HSE06 gives a Sb substitutional on Ge (SbGe) in Cu1 Ge1 S7 Y3 (P6₃, #173) a charge-state transition level (+1/0) referenced to the VBM of 1.67 eV, a charge-state transition level (+1/0) under the CBM of 1.19 eV, a charge-state transition level (0/-1) referenced to the VBM of 1.73 eV and a charge-state transition level (0/-1) under the CBM of 1.13 eV.
HSE06 gives migration of the F interstitial in Si (+1 charge state) (remark: At the lowest form or the saddle a carrier is only weakly bound, and spreads over much of the supercell; not checked against measurements) a migration energy barrier for 3D percolation of 2.03 eV.
HSE06 predicts that a (112̄0)-oriented In2 O6 Te1 surface (P321, #150) (terminated by In over 4 O, from the bulk band edges) has an electron affinity (EA) of 4.63 eV.
r2SCAN+rVV10 predicts that Au2 Ba1 F12 (P1, #1) has an exfoliation energy (E_exf) of 10.8 meV/Å^2, an exfoliation energy E_exf of 17 meV/atom and a monolayer ionization energy of 10.52 eV.
r2SCAN predicts that the random-alloy phase of LuₓBi₁₋ₓVO₄ (x = 0.5) (I4₁/a, #88) has a formation energy of -2.67 eV/atom.
HSE06 gives a (112̄0)-oriented Cu1 Ge1 Nd3 S7 surface (P6₃, #173) (terminated by a half layer of Cu₂Ge₂S₂ over 2 S, from the bulk band edges) (remark: 4f levels left out) a valence band maximum below the vacuum level of 6.18 eV.
r2SCAN+U predicts that a (101)-oriented Ni4 O5 Zn1 surface (C2/m, #12) (terminated by Ni4 O5 Zn1 over Ni4 O5 Zn1) has a sphere-integrated magnetic moment of the topmost nickel atoms of 1.65 μ_B.
HSE06 predicts that a Te substitutional on Sb (TeSb) in Ba1 Cl1 O2 Sb1 (Cmcm, #63) has a charge-state transition level (+1/0) referenced to the VBM of 2.74 eV, a charge-state transition level (+1/0) under the CBM of 1.24 eV, a charge-state transition level (0/-1) referenced to the VBM of 2.75 eV, a charge-state transition level (0/-1) under the CBM of 1.23 eV, a charge-state transition level (-1/-3) referenced to the VBM of 3.28 eV and a charge-state transition level (-1/-3) under the CBM of 0.71 eV.
r2SCAN+rVV10 with HSE06 band edges gives a F substitutional on Se (FSe) in As1 Ba1 Se3 (P2₁/c, #14) (Wyckoff position 4e at (0.13, 0.19, 0.95)) (remark: further charges may be stable) a charge-state transition level (+1/-1) referenced to the VBM of 0.94 eV and a charge-state transition level (+1/-1) under the CBM of 1.48 eV.
r2SCAN+rVV10 with HSE06 band edges gives a Mg monovacancy (VMg) in Ba1 Bi4 Mg5 (P3̄m1, #164) (1b position, fractional coordinates 0, 0, 0.5, optimal growth conditions for forming the defect) a formation energy ΔE_f with the Fermi level at the center of the bandgap of 0.67 eV.
r2SCAN with HSE06 band edges predicts that a Cr substitutional on La (CrLa) in La4 O8 Si1 (Pnma, #62) (Wyckoff 4c, x = 0.01, y = 0.25, z = 0.01, in the chemical potential limit that most favors the defect) has a formation energy ΔE_f with the Fermi level at the center of the bandgap of 3.32 eV.
r2SCAN gives the oxygen–sulfur anti-site defect pair in La1 O1 S1 (Cmce, #64) (charge: 0) an energy required to interchange two atoms on nearby lattice sites of 3.21 eV.
HSE06 predicts that a (101̄)-oriented C₂H₂₀CuLi₂N₆O₂₂P₆ surface (P1̄, #2) (terminated by O (out of HNO₂) over O (out of HP₂O₃), H (out of HO), H, O (out of HO), H, HP₂O₂ (out of HP₂O₃), HNO (out of HNO₂) and O, from the bulk band edges) has an electron affinity (EA) of 3.40 eV.
r2SCAN predicts that a (100)-oriented CsCl-type RuSi surface (Pm3̄m, #221) (terminated by a half layer of Si over Ru) has a directionally averaged tensile surface stress of 0.2 N/m.
r2SCAN gives a neutral Gd monovacancy (VGd) in Gd2 O3 (Ia3̄, #206) (24d site (0.28, 0, 0.25), Gd-rich conditions) an E_f of 13.23 eV.
DD-RSH-CAM gives a N substitutional on Se (NSe) in Al1 Cu2 Ga1 S2 Se2 (C2, #5) (remark: further charges may be stable) a charge-state transition level (0/-1) referenced to the VBM of 1.19 eV and a charge-state transition level (0/-1) under the CBM of 1.64 eV.